hybrid DFT (HSE06) run on monoclinic HfO2, Mn(Hf) defect, charge -2, spin 5/2, about C1 symmetry, nucleus: Hf with 7 O at 1.96 to 2.28 Å, 3.83 Å from the atom with the most spin (remark: hardly checked against measurements for such a metal; the isotropic part lacks core polarization) finished: ¹⁷⁷Hf principal hyperfine coupling constant (smallest in magnitude) = 2.04 MHz, ¹⁷⁷Hf A-tensor eigenvalue of intermediate magnitude = 2.07 MHz, largest-magnitude principal value of the ¹⁷⁷Hf hyperfine tensor = 2.38 MHz